Q: What does RPBE give for InAs in F-43m ([111] tensile deformation with full transverse and shear relaxation)?
A: The true tensile stress (at 1% tensile strain) is 0.76 GPa, the true tensile stress (at 2.5% tensile strain) is 1.88 GPa, the true tensile stress (at 5% tensile strain) is 3.63 GPa, the true tensile stress (at 7.5% tensile strain) is 5.14 GPa, the true tensile stress (at 10% tensile strain) is 6.35 GPa and the true tensile stress (at 12.5% tensile strain) is 7.14 GPa.

Q: What does ωB97M(2)//PBE0-D3(BJ) give for the gas-phase reaction Be(OiPr)2 → Be(OH)(OiPr) + propene (remark: not checked against measurements)?
A: The reaction enthalpy at 298 K is 57.4 kJ/mol.

Q: What does HSE06 hybrid DFT give for v_Ge-Fᵢ in Ge (at the measured lattice, charge -2, spin 1/2, about C1 symmetry, nucleus: Ge with 4 Ge at 2.45 to 2.46 Å, 2.46 Å from the atom with the most spin) (remark: probably depends on the cell's size; sensitive to the k-mesh; the isotropic part lacks core polarization)?
A: The isotropic ⁷³Ge hyperfine coupling a is -11.9 MHz and the axial ⁷³Ge hyperfine coupling b (A∥ = a + 2b) is -2.02 MHz.

Task: estimate the ωB97M-V/C-PCM//B3LYP-D4 result for Ga-O bond breaking by HF₂⁻(aq) in Ga₂O₃ modeled as a GaF₂(H₂O)-OGa(OH)₂(H₂O) cluster (3 extra explicit H2O, [etchant] = 1 M, incoming ligand coordinates to the metal first) (remark: this method missed its lab check; includes the metal's uptake of water; the metal may hold too few waters; forms with a further bridge, which can be much lower, were left out).
Answer: Gibbs energy of the reactant complex relative to the separated reactants (25 °C) -9.6 kJ/mol, Gibbs energy of the first transition state relative to the separated reactants (Ga-F forms and H transfer, 25 °C) -8.6 kJ/mol, Gibbs energy of the first intermediate relative to the separated reactants (with the bond whole and a new group other than water on the metal, 25 °C) -40.4 kJ/mol, Gibbs energy of the second transition state relative to the separated reactants (Ga-F forms, 25 °C) -34.1 kJ/mol, Gibbs energy of the second intermediate relative to the separated reactants (with the bond whole and a new group other than water on the metal, 25 °C) -73.8 kJ/mol and Gibbs energy of the third transition state relative to the separated reactants (Ga-O breaks, 25 °C) -41.4 kJ/mol